glassy Al₀.₅₄Hf₀.₄₆OxNy (N/(N+O) = 0.44) / r2SCAN+rVV10 (remark: a learned potential made the glass) / density 6.84 g/cm³
amorphous Ge9In7Te72S12 / r2SCAN+rVV10 (remark: a learned potential made the glass) / density 5.33 g/cm³
glassy ZrO₂-Ta₂O₅-Al₂O₃ (17.2 mol% Ta₂O₅ and 10.2 mol% Al₂O₃, balance ZrO₂) / r2SCAN+rVV10 (remark: a learned potential made the glass) / density 6.02 g/cm³
amorphous Zr67Co33 / r2SCAN (remark: a learned potential made the glass) / density 7.17 g/cm³
glassy Al₂O₃-Ta₂O₅-SiO₂-TiO₂ (31 mol% Ta₂O₅, 14.2 mol% SiO₂ and 8.8 mol% TiO₂, balance Al₂O₃) / a learned potential / density 4.765 g/cm³ / number density 74.258 atoms/nm³ / mean coordination of the cations 4.792
amorphous Co79P21 / r2SCAN (remark: a learned potential made the glass) / density 8.10 g/cm³
glassy Ta₂O₅-Ga₂O₃-TiO₂-SiO₂ (27.9 mol% Ta₂O₅, 20.6 mol% SiO₂ and 19.1 mol% Ga₂O₃, balance TiO₂) / r2SCAN+rVV10 (remark: a learned potential made the glass) / density 5.51 g/cm³
glassy HfO₂-Al₂O₃-SiO₂ (22 mol% Al₂O₃ and 14.6 mol% SiO₂, balance HfO₂) / r2SCAN+rVV10 (remark: a learned potential made the glass) / density 6.655 g/cm³ / Young's modulus 137.236 GPa / mean coordination of the cations 5.435 / mean bond length 1.977 Å / formation energy -3.441 eV/atom
glassy HfO₂-Ta₂O₅ (29.9 mol% Ta₂O₅, balance HfO₂) / r2SCAN+rVV10 (remark: a learned potential made the glass) / density 8.81 g/cm³
amorphous Sb37Ge32S31 / r2SCAN+rVV10 (remark: a learned potential made the glass) / density 4.777 g/cm³ / Young's modulus 34.969 GPa / mean coordination 3.043 / mean bond length 2.563 Å / formation energy -0.029 eV/atom
melt-quenched amorphous Fe₇₆P₂₄ / r2SCAN (remark: a learned potential made the glass) / density 7.036 g/cm³ / mean coordination 12.075 / mean bond length 2.558 Å / formation energy -0.143 eV/atom
glassy Si₀.₆₅Ba₀.₃₅OxNy (N/(N+O) = 0.55) / r2SCAN+rVV10 (remark: a learned potential made the glass) / density 4.05 g/cm³